First-principles data

Formula & System & Theory & Remark & Isotropic ²⁹Si hyperfine coupling a [MHz] & Axial ²⁹Si hyperfine coupling b (A∥ = a + 2b) [MHz] \\
\hline
Si & selenium–vacancy pair (SeSi–VSi), charge -1, spin 1/2, about Cs symmetry, nucleus: Si with 4 Si at 2.36 to 2.40 Å, 4.12 Å from the atom with the most spin, mean of 2 alike & r²SCAN on HSE06 geometries & sensitive to the k-mesh; rough, as it's sensitive to the k-mesh; the isotropic part lacks core polarization & -31.1 & -3.87 \\